First-principles data

When Cs2CaSnCl6 [Fm-3m] is calculated with hybrid DFT (HSE06), the calculated direct gap Eg^dir is 4.46 eV. We ran hybrid DFT (HSE06) on LiLaTi2O6 [R3] and found that its calculated direct gap Eg^dir is 4.36 eV. When NiF [Cmmm] is calculated with r²SCAN+U, the calculated direct gap Eg^dir is 1.17 eV. When AgNO3·H2O [C2] is calculated with r²SCAN+D4, the calculated direct gap Eg^dir is 2.45 eV. We ran r²SCAN+rVV10 on TeOBr2 [C2/m] and found that its calculated direct gap Eg^dir is 2.46 eV. When TlCrS2 [R3m] is calculated with hybrid DFT (HSE06), the calculated direct gap Eg^dir is 2.00 eV. We ran hybrid DFT (HSE06) on K2Au2SnS4 [P-1] and found that its calculated direct gap Eg^dir is 2.91 eV. When vacancy-ordered double perovskite K2PdBr6 is calculated with hybrid DFT (HSE06), the calculated direct gap Eg^dir is 1.22 eV.